We ran r2SCAN on Ti<sub>3</sub>CoPt<sub>2</sub>Si<sub>3</sub> (#156) ((0001)-plane biaxial strain: +2%, cell clamped out of plane) and found that its mean density of states in a window of roughly ±0.2 eV centred on E<sub>F</sub> is 0.558 states/eV per atom and its average in-plane stress (σ<sub>xx</sub> + σ<sub>yy</sub>)/2 (tensile > 0) is 6.280 GPa.